First-principles data

| Crystal | Case | Theory | Remark | Binding energy of occupied level 11, counted from the highest, with levels of like energy grouped [eV] | Binding energy of occupied level 12, counted from the highest, with levels of like energy grouped [eV] | Binding energy of occupied level 13, counted from the highest, with levels of like energy grouped [eV] | Binding energy of occupied level 14, counted from the highest, with levels of like energy grouped [eV] | Binding energy of occupied level 15, counted from the highest, with levels of like energy grouped [eV] | Binding energy of occupied level 16, counted from the highest, with levels of like energy grouped [eV] |
|---|---|---|---|---|---|---|---|---|---|
| gaseous i-C3F7CN | name: heptafluoroisobutyronitrile | G0W0@ωB97X-D3(BJ)//ωB97X-D3(BJ) | not checked against measurements | 20.2 | 21.1 | 21.7 | 22.1 | 24.0 | 25.1 |